Calculated properties

- PbCO2Cl in C2/m: LDA (remark: doubtful: it includes the strain energy of another functional's geometry) ΔH_f -1.4 eV/atom